[GGA-PBEsol] Al1 Ge1 H1 Pb1 (P3m1, no. 156), under uniaxial strain of -1.5% in the [0001] direction: mean lateral strain ε_lat = 0.322 %
[GGA-PBE] Cu2 In1 Se4 Tl1 (I4̄, no. 82), under uniaxial strain of -2.4% in the [001] direction: mean lateral strain ε_lat = 0.951 %
[PBE+D3(BJ)] Ga4 S1 Se3 (P3m1, no. 156), under uniaxial strain of +2% in the [11̄00] direction: mean lateral strain ε_lat = -0.487 %
[GGA-PBEsol] Li1 Mn4 O8 (R3̄m, no. 166), under uniaxial strain of -1% in the [0001] direction: mean lateral strain ε_lat = 0.032 %
[GGA-PBEsol] Fe2 Ni5 Pt1 (P4/mmm, no. 123), under uniaxial strain of +1% in the [001] direction: mean lateral strain ε_lat = -0.354 %
[DFT-LDA] Na1 Nb1 S1 Se1 (P6̄m2, no. 187), under uniaxial strain of -0.75% in the [0001] direction: mean lateral strain ε_lat = 0.159 %
[GGA-PBE] Co1 Pd1 (P3m1, no. 156), under uniaxial strain of -2.4% in the [0001] direction: mean lateral strain ε_lat = 0.715 %
[GGA-PBEsol] GaB3As2Sb2 (P3m1), -1.6% uniaxial strain along [0001]: mean lateral strain ε_lat = 0.206 %
[GGA-PBEsol] hexagonal Gd2O3 (P-3m1), -3% uniaxial strain along [1-100]: mean lateral strain ε_lat = 1.404 %
[GGA-PBE] Cd3 Mg1 O8 Zn4 (P3m1, no. 156), under uniaxial strain of +0.5% in the [0001] direction: mean lateral strain ε_lat = -0.183 %
[GGA-PBEsol] Cu3 S2 Se1 (P6̄m2, no. 187), under uniaxial strain of +1.2% in the [0001] direction (remark: doubtful): mean lateral strain ε_lat = -0.192 %
[r²SCAN] palladosilicide (Pd₂Si), under uniaxial strain of +2.4% in the [11̄00] direction: mean lateral strain ε_lat = -1.024 %
[PBE+D3(BJ)] S5 Te3 W4 (P3m1, no. 156), under uniaxial strain of +1% in the [11̄00] direction: mean lateral strain ε_lat = -0.229 %
[GGA-PBEsol] Ir1 Ru5 (P6̄m2, no. 187), under uniaxial strain of +0.8% in the [11̄00] direction: mean lateral strain ε_lat = -0.182 %
[GGA-PBEsol] Ba4BiAsSb2O12 (I4/mmm), +2% uniaxial strain along [001]: mean lateral strain ε_lat = -0.413 %
[GGA-PBEsol] Hf1 O4 Zr1 (P4̄m2, no. 115), under uniaxial strain of -3% in the [001] direction: mean lateral strain ε_lat = 0.358 %
[GGA-PBE] Al1 Ga1 O4 Zn1 (R3m, no. 160), under uniaxial strain of +1.5% in the [112̄0] direction: mean lateral strain ε_lat = -0.568 %
[GGA-PBEsol] Ge1 N2 Zn1 (R3m, no. 160), under uniaxial strain of -2% in the [0001] direction: mean lateral strain ε_lat = 0.442 %
[GGA-PBE] Cs2AgSbI6 (P4/mmm), -2.25% uniaxial strain along [110]: mean lateral strain ε_lat = 0.865 %
[GGA-PBEsol] FeCoSi4 (R-3m), +1.2% uniaxial strain along [1-100]: mean lateral strain ε_lat = -0.449 %
[GGA-PBE] Al1 Ga1 N2 (P3m1, no. 156), under uniaxial strain of +3.6% in the [11̄00] direction: mean lateral strain ε_lat = -0.799 %
[PBE+D3(BJ)] NbW3S7Se (P3m1), +1% uniaxial strain along [1-100]: mean lateral strain ε_lat = -0.166 %
[r2SCAN+rVV10] Ge1 S4 Sb2 (R3m, no. 160), under uniaxial strain of +1% in the [0001] direction: mean lateral strain ε_lat = -0.148 %
[PBE+D3(BJ)] TiMoS4 (P-6m2), -0.75% uniaxial strain along [1-100]: mean lateral strain ε_lat = 0.155 %
[r²SCAN] Mo1 N3 Nb2 (P6̄m2, no. 187), under uniaxial strain of +3% in the [11̄00] direction: mean lateral strain ε_lat = -0.726 %
[DFT-LDA] Mo2 N1 (I4₁/amd, no. 141), under uniaxial strain of +2% in the [001] direction: mean lateral strain ε_lat = -0.512 %
[GGA-PBEsol] Mo1 O9 W2 (P3̄m1, no. 164), under uniaxial strain of +1.6% in the [0001] direction: mean lateral strain ε_lat = -0.585 %
[GGA-PBE] Al2 Eu1 Si2 (P3̄m1, no. 164), under uniaxial strain of +0.5% in the [0001] direction: mean lateral strain ε_lat = -0.099 %
[GGA-PBE] Al2 As1 P1 (P4̄m2, no. 115), under uniaxial strain of -0.5% in the [110] direction: mean lateral strain ε_lat = 0.164 %
[GGA-PBE] Fe1 Ni4 Pd2 Pt1 (P4mm, no. 99), under uniaxial strain of +1.5% in the [001] direction: mean lateral strain ε_lat = -0.573 %
[GGA-PBE] Nb2MnCoSb2 (R3m), -3% uniaxial strain along [11-20]: mean lateral strain ε_lat = 0.985 %
[GGA-PBEsol] LiSbTe2 (P-3m1), -3% uniaxial strain along [0001]: mean lateral strain ε_lat = 0.758 %